monoclinic Ge3Ni2Pt2Si [Pm, #6], uniaxial [001] strain of -0.5% by MACE-MPA-0 (machine-learned potential) -> volume per atom 14.9 Å³/atom
monoclinic C2Ge2Si3Ta [Cm, #8] by GFN1-xTB (tight binding) (remark: doubtful: it relaxed to a cell whose proportions differ from the given one's by over 8%) -> Debye temperature from elastic constants 384.0 K